Simulation summary

Compound; Case; Method; Remark; Result
otherwise clean Si(001)-2×1; reaction Cl* + H* → HCl(g) (recombinative desorption) at neighbouring atoms of two dimers in one row (Si-Cl and Ge-H), 2.36 nm² cell; r2SCAN+rVV10; "not checked against measurements; the reference surface relaxed to a lower form"; reaction energy (to the separated products) 2.35 eV
amorphous SiO2 with 4.1 OH per nm²; "reaction O-[C4H12NSi]* + HfCp(OMe)3 → O-Hf(C5H5)(OMe)2* + [C4H12NSi]OMe (HfCp(OMe)3 = (cyclopentadienyl)trimethoxohafnium) at a full inhibitor layer of bis(dimethylamino)dimethylsilane (bound by SiMe2(NMe2)2 + H* → SiC4H12N* + C2H7N; 2.1 per nm²), 1.45 nm² cell"; optB88-vdW//r2SCAN+rVV10; "not checked against measurements; one patch of a glass that a learned potential made; the slab has a lower form"; reaction energy (from the separated reactants to the adsorbed products) -0.15 eV
CHCC* → CH* + C2* on Mo(110); -; r2SCAN+rVV10//rev-vdW-DF2; not checked against measurements; reaction energy (each species adsorbed separately) -0.97 eV
reaction CN* → C* + N* on Si-terminated CoSi2(111) precovered with 16.1 Si per nm²; cell cross-section 1.12 nm^2; optB88-vdW//rev-vdW-DF2; "not checked against measurements; the surface itself rearranges; the products may have a lower form, or attract"; reaction energy (each species adsorbed separately) 1.20 eV
reaction RuO(hfac)* → Ru(hfac)* + O* on Ru(0001); hfac: hexafluoroacetylacetonate; rev-vdW-DF2; this method puts whole depositions too far uphill; reaction energy (each species adsorbed separately) -0.25 eV
clean (10-10)-oriented Al0.25Ga0.75N surface; "reaction NH3(g) → NH2* + H* (dissociative adsorption; NH2 goes to the Ga atom and H to the N atom) at two bonded surface atoms (bare Ga and bare N), periodic surface cell, 1.29 nm²"; ωB97M-V//r2SCAN+rVV10; "not checked against measurements; one random arrangement of the alloy"; reaction energy (from the separated reactants to the product) -2.19 eV
C-substituted, otherwise H-terminated Ge(001)-2×1 (a single C, paired with the first atom in its dimer); reaction Cl* + H* → HCl(g) (recombinative desorption) at neighbouring atoms of two dimers in one row (Ge-Cl and Ge-H), periodic surface cell, 2.56 nm²; HSE06-D3(BJ)//r2SCAN+rVV10; not checked against measurements; reaction energy (to the separated products) 2.43 eV
bare (110) face of tungsten; "reaction Hf(NMe2)4 → C8H23HfN4* + H* (by C-H scission; Hf(NMe2)4 = tetrakis(dimethylamido)hafnium) at a full inhibitor layer of 3-hexyne (bound by hexyne → C6H9* + ½ H2; 3.4 per nm²), simulation cell cross-section 1.48 nm²"; optB88-vdW//r2SCAN+rVV10; "not checked against measurements; a product has no bond to the surface, and might desorb"; reaction energy (from the separated reactants to the adsorbed products) 0.02 eV
surface decomposition of CH3OH* to CH2OH* + H* on the Si termination of NbSi2(10-12); -; rev-vdW-DF2; not checked against measurements; reaction energy (each species adsorbed separately) -0.38 eV
Rh(CH2CHCH2)(CO)* → Rh(CO)* + CH2CHCH2* on Rh(211); -; optB88-vdW//rev-vdW-DF2; this method puts whole depositions too far uphill; reaction energy (each species adsorbed separately) -0.15 eV
dissociation of adsorbed CH2CCH into adsorbed CHCCH and H on Cu(111); -; RPBE//rev-vdW-DF2; not checked against measurements; reaction energy (each species adsorbed separately) 0.65 eV
hydroxylated wurtzite ZnO(0001), OH_br density = 5.6 nm⁻² (br = bridging); reaction OH* + aniline → NHPh* + H2O (surface group's replacement), periodic surface cell, 1.08 nm²; RPBE//r2SCAN+rVV10; "not checked against measurements; the polar slab has an unscreened field"; reaction energy (from the separated reactants to the separated products, at the best site found) 0.50 eV
reaction Ni(CO)* → Ni* + CO* on Ni/Si-terminated NiSi(111) precovered with 13.0 Si per nm²; cell cross-section 1.16 nm^2; optB88-vdW//rev-vdW-DF2; this method puts whole depositions too far uphill; reaction energy (each species adsorbed separately) 0.97 eV
Si(100)-(2×1):Cl with one Cl on each dimer atom; "etch step (*Ge)2SiCl2 → the surface without it + SiCl2(g) (SiCl2 leaving; once the site has reacted with 1 Cl2; Ge in place of three of the site's Si neighbours), 1.18 nm^2 surface supercell"; rev-vdW-DF2//r2SCAN+rVV10; "r2SCAN+rVV10 missed its lab check on desorption; includes the strain of a crowded layer"; "reaction energy (to the separated products) 0.85 eV; desorption energy of the gaseous product 0.25 eV"
reaction Ru(dmbd)(CO)3* → Ru(CO)3* + dmbd* on Al-terminated RuAl(100); dmbd: 2,3-dimethylbutadiene; r2SCAN+rVV10//rev-vdW-DF2; this method puts whole depositions too far uphill; reaction energy (each species adsorbed separately) -2.69 eV
hydroxylated α-Al2O3(0001), with 15.3 bridging OH per nm²; "reaction O-H* + O-WCl4* → (O)2WCl3* + HCl (later ligand exchange; following O-H* + WCl5 → O-WCl4* + HCl; the grafted W is bonded to one O of the surface), 1.37 nm² cell"; r2SCAN+rVV10; not checked against measurements; "reaction energy (to the separated products) 0.54 eV; reaction energy (to the separated products, at the best site found) 0.38 eV; reaction energy (to the adsorbed products, before desorption) 0.09 eV; desorption energy of the gaseous product 0.46 eV"